Computed values

With r2SCAN, we obtain for Br1 Cl2 I1 Pd1 Rb2 in Amm2, No. 38 a θ_D^el of 139.1 K. Calculations on strontium nickel zinc germanide (SrNiZnGe₂) in F222, No. 22 with r2SCAN yield a θ_D^el of 328.7 K. With HSE06, we obtain for Ag2 Al1 Ga1 Se6 Zn2 in P1, No. 1 a θ_D^el of 238.9 K. With PBEsol, we obtain for NbCu2 in P6/mmm a θ_D^el of 440.9 K. Calculations on scandium indium nitride (Sc₂In₃N₅) in R3m, No. 160 with PBEsol yield a θ_D^el of 394.7 K. With PBEsol, we obtain for titanium tantalum carbide (Ti₃Ta₂C₄) in C2/m, No. 12 a θ_D^el of 609.0 K. Calculations on Rb2CaZn2SeS3 in Cm with r2SCAN yield a θ_D^el of 255.0 K. With PET-OMat-S (machine-learned potential), we obtain for HgPbTe2 in P4/mmm a θ_D^el of 141.3 K. With PBEsol, we obtain for spinel SnGe₂N₄ a θ_D^el of 629.6 K. Calculations on Ti3AlO in Cmcm with PBEsol yield a θ_D^el of 602.0 K. Calculations on Ca2AlNbO6 in P21/c with PBEsol yield a θ_D^el of 723.7 K. Calculations on CaLaPdCu intermetallic in Pm, No. 6 with r2SCAN yield a θ_D^el of 208.1 K. With SevenNet-0 (machine-learned potential), we obtain for cesium sodium cadmium oxide (CsNaCdO₂) in C2/c, No. 15 a θ_D^el of 195.7 K. With PBEsol, we obtain for As1 Ga3 In1 Sb3 in R3m, No. 160 a θ_D^el of 239.4 K. Calculations on VPt₅Ni₆ intermetallic in Immm, No. 71 with r2SCAN yield a θ_D^el of 351.6 K. With PBEsol, we obtain for YInGaN3 in P21 a θ_D^el of 382.9 K. Calculations on titanium vanadium carbide (Ti₃V₂C₅) in C2/m, No. 12 with r2SCAN yield a θ_D^el of 979.2 K. With PBEsol, we obtain for C2 N2 Ti3 V1 in Cm, No. 8 a θ_D^el of 958.4 K. With PBEsol, we obtain for Al1 Na1 O6 Pb1 Sn1 in R3, No. 146 a θ_D^el of 473.5 K. Calculations on SrPtAl₂ intermetallic in R3̄m, No. 166 with PBEsol yield a θ_D^el of 285.8 K. Calculations on Al1 Co1 In2 Ir2 Ti3 in Amm2, No. 38 with MACE-MPA-0 (machine-learned potential) yield a θ_D^el of 318.0 K. Calculations on Pt5Ga3 in Pbam with PBEsol yield a θ_D^el of 247.6 K. Calculations on CoPtAl₂ intermetallic in P4/mmm, No. 123 with r2SCAN yield a θ_D^el of 465.8 K. Calculations on strontium tin oxide (Sr₂Sn₃O₈) in C2/m, No. 12 with PBEsol yield a θ_D^el of 378.7 K.